Computed values

Formula	Space group	System	Functional	Remark	net spin moment [μB/atom]
NiTaC2	Pnma	-	DFT (PBE)	-	0.00
Sr2RuFeO6	P4/mmm	+1.5% uniaxial strain along [110]	revPBE+U	doubtful: the cell isn't fully relaxed	0.77
O9 Sr2 V3 Y1	P1, #1	-	DFT (r2SCAN)	-	0.13
VSSe	-	sheet, -0.5% biaxial strain in its plane	PBE+U	-	0.33